Calculated properties

initially bare C-type (bixbyite) In2O3(111) after HCl adsorption to a surface coverage of 10.1 per square nanometer, 1.78 nm² cell by r²SCAN+rVV10 (remark: a rebuilt layer, which a real surface needn't reach) => mean Bader charge before the modification (surface In bonded to 1 Cl of the added atoms) 1.91 e, mean Bader charge after the modification (surface In bonded to 1 Cl of the added atoms) 1.95 e, mean length of the intact back bonds to O before the modification (surface In bonded to 1 Cl of the added atoms) 2.163 Å, mean length of the intact back bonds to O after the modification (surface In bonded to 1 Cl of the added atoms) 2.196 Å
β-Si3N4(0001) with surface densities of 6.0 nm⁻² NH2 and 6.0 nm⁻² NH, following replacement of 2.0 nm⁻² NH2 with Cl, 1.50 nm² cell by r²SCAN+rVV10 => mean Bader charge before the modification (surface Si bonded to 1 Cl of the added atoms) 3.22 e, mean Bader charge after the modification (surface Si bonded to 1 Cl of the added atoms) 3.17 e, mean length of the intact back bonds to N before the modification (surface Si bonded to 1 Cl of the added atoms) 1.724 Å, mean length of the intact back bonds to N after the modification (surface Si bonded to 1 Cl of the added atoms) 1.708 Å